Calculated properties

Task: estimate the AM05 result for the (100) surface of Rb2PdH4 in P42/mnm (8.7 Å film).
Answer: E_vac − E_VBM 4.12 eV